Computed values

gallium arsenide, substitutional Hf on the Ga site, zero net charge, N↑ − N↓ = 1 by HSE06 (remark: from a small supercell, whose images affect the defect strongly) → distance from Hf to As (the 4 nearest As) 2.58 Å